Formula, Space group, Method, Remark, Formation enthalpy [eV/atom]
Ba₂CaTi₃O₉, P3̄m1, DFT-LDA, doubtful: it includes the strain energy of another functional's geometry, -3.54